With r²SCAN, we obtain for 4H-AlN an effective mass of electrons of 0.46 m0.
Calculations on Fr2NiPo2 (space group Immm) with r2SCAN+rVV10 yield an effective mass of electrons of 0.70 m0.
With r2SCAN+rVV10, we obtain for LiSrScCl6 (space group P-31c) an effective mass of electrons of 16.00 m0.
With r2SCAN+rVV10, we obtain for Cs4Os2OCl10 (space group Pbca) an effective mass of electrons of 28.00 m0.
Calculations on RbO2H2F (space group P-421m) with r²SCAN yield an effective mass of electrons of 1.20 m0.
With r2SCAN+rVV10, we obtain for C28H40Cl4N2Nb (space group P1) an effective mass of electrons of 27.00 m0.
With r2SCAN+rVV10, we obtain for C13H20Br2O5 (space group P1) an effective mass of electrons of 5.50 m0.
Calculations on Tl3La3ZrS8 (space group R-3m) with r2SCAN+rVV10 yield an effective mass of electrons of 0.90 m0.
With r2SCAN+rVV10, we obtain for CsYSnI6 (space group P312) an effective mass of electrons of 3.20 m0.
Calculations on SbP4O12 (space group P21) with r²SCAN yield an effective mass of electrons of 5.00 m0.
With r²SCAN, we obtain for YAg3Sc2Se6 (space group C2/m) an effective mass of electrons of 1.20 m0.
With r2SCAN+U, we obtain for Fe4O5F3 (space group Pc) an effective mass of electrons of 12.00 m0.
Calculations on CoPaO4 (space group P4/nbm) with r2SCAN+U yield an effective mass of electrons of 7.90 m0.
Calculations on Y4Al2O9 (space group P21/c) with r²SCAN yield an effective mass of electrons of 0.52 m0.
With r²SCAN, we obtain for AcMgReO6 (space group P312) an effective mass of electrons of 1.30 m0.
With r2SCAN+U, we obtain for MnGaO3 (space group Cmcm) an effective mass of electrons of 1.50 m0.
With r2SCAN+U, we obtain for Cu2MnZr8(PO4)12 (space group P-1) an effective mass of electrons of 14.00 m0.
Calculations on BaCaO2 (space group Pnma) with r²SCAN yield an effective mass of electrons of 0.76 m0.
With r2SCAN+rVV10, we obtain for C8H11NO7 (space group P-1) an effective mass of electrons of 3.70 m0.
Calculations on KLiY2Se4 (space group Cmcm) with r2SCAN+rVV10 yield an effective mass of electrons of 0.55 m0.
Calculations on BaSn2S3 (space group C2/c) with r2SCAN+rVV10 yield an effective mass of electrons of 0.35 m0.
With r²SCAN, we obtain for Na2Ti3O7 (space group P21/m) an effective mass of electrons of 3.80 m0.
Calculations on C13H10O3S4 (space group P-1) with r2SCAN+rVV10 yield an effective mass of electrons of 4.90 m0.
With r2SCAN+rVV10, we obtain for C3H5F5N2O2V2 (space group P21) an effective mass of electrons of 12.00 m0.